Computed values

- Cu3AsSe4 in P-43m, Br replacing Se (Br_{Se}), substitution level 1/16: PBEsol density of states within about 0.4 eV of the Fermi level 0.461 states/eV per atom
- MgCd2STe2 in P3m1, (11-20) face, thickness t = 6.6 Å: SG4 theoretical band gap 1.83 eV
- NaTl2MnCl6 in I4/m: LDA largest spin moment on one atom 3.670 μB
- Pt3Ni in Pmmm, Cu substituting for Ni, 1 in 8: BEEF-vdW density of states within about 0.4 eV of the Fermi level 1.453 states/eV per atom, spin polarisation near the Fermi level -20.74 %, net spin moment of the cell 10.29 μB, largest spin moment on one atom 0.690 μB
- BeZnS2 in Cm, (11-20) surface, 5.4 Å film: WC (remark: doubtful: it includes the strain energy of another functional's geometry) surface energy 0.73 J/m²
- Ca2MgSbBi in Cmc21, (010) surface, 8.7 Å film: PBEsol theoretical smallest direct gap 0.318 eV
- IrCo8 in I4/mmm: MACE-MPA-0 (machine-learned potential) volume 11.4 Å³ per atom
- CaAuAgIn in F-43m, (110) surface, 4.9 Å film: optB88-vdW work function 3.46 eV
- CsAuSe2S in C2/c, (001) face, thickness t = 14.1 Å: PET-OMat-S (machine-learned potential) surface energy 0.05 J/m²
- LaPt2Ge in Pnma, (100) face, thickness t = 3.8 Å: HISS work function 3.63 eV
- W3S2Te2Se2 in Imm2: r2SCAN+rVV10 energy of formation -0.50 eV per atom
- tetragonal CuCr2O4 in I4_1/amd, Ag replacing Cu (Ag_{Cu}), substitution level 1/4: r2SCAN+rVV10 substitution energy 1.29 eV
- TaWS3Se in P1: LDA density of states within about 0.4 eV of the Fermi level 0.471 states/eV per atom
- KAg2SbSe4 in I-42m, neutral Se vacancy (V_{Se}), 32-atom supercell, elemental reference states: r2SCAN defect formation energy 0.50 eV
- GeFCl in P1, neutral Ge self-interstitial (Ge_{i}), 36-atom supercell, elemental reference states: SevenNet-0 (machine-learned potential) (remark: doubtful: it includes the strain energy of another functional's geometry) defect formation energy 1.73 eV
- InHBr in C2/m, neutral In interstitial, 36-atom cell, from the pure elements: r2SCAN (remark: doubtful: it includes the strain energy of another functional's geometry) defect formation energy 1.24 eV
- MgIn5Se8 in I-4m2: LDA density of states within about 0.4 eV of the Fermi level 0.215 states/eV per atom
- Ba2SnBi2 in Cmc2_1, (100) face, thickness t = 4.7 Å: PBEsol ionization potential 3.83 eV
- Cd2HgZn2Se5 in R3m, (11-20) face, thickness t = 6.3 Å: HISS theoretical band gap 2.56 eV
- La2Ni4AsPN2 in Amm2: PBEsol+DMFT largest lasting moment of a d shell in the paramagnet 0.116 μB, largest instantaneous moment of a d shell 1.060 μB, mass enhancement of the quasiparticles 1.390
- ScNbPt2Sn2 in Pmn2_1: PBEsol lattice constant a 4.423 Å, lattice constant b 8.861 Å, lattice constant c 6.260 Å, density 10.36 g/cm³, mean distance to the nearest neighbour 2.661 Å, shortest distance between two atoms 2.590 Å
- InGaSb2 in I-42d, Si substituting for In, 1 in 8: r2SCAN (remark: doubtful) substitution energy 1.54 eV
- tetragonal SrHfO3 in I4/mcm, H substituting for O (6-fold site), 1 in 18: r2SCAN lattice constant a 5.760 Å, lattice constant c 8.261 Å, mean distance from the doped site to its 2 nearest neighbours 2.090 Å, change in volume per atom 0.204 %
- LiMgPdSn in F-43m: PBEsol density of states within about 0.2 eV of the Fermi level 0.269 states/eV per atom, mean Fermi velocity 9.778 10⁵ m/s